## a-InGaZnO4 model prepared by cooling at 3 K/ps, Ga atom (bonded to 4 O; 3.51 Å from the defect) at an O vacancy (charge +2; the missing O was bonded to 2 In and 1 Zn; nearest metals In at 2.2 Å, Zn at 2.5 Å, Ga at 2.9 Å, In at 3.4 Å and Zn at 3.5 Å)
LAK on r2SCAN geometries results
remark: such values missed their lab check; a learned potential made the glass
quadrupole coupling C_Q of ⁷¹Ga: 23.9 MHz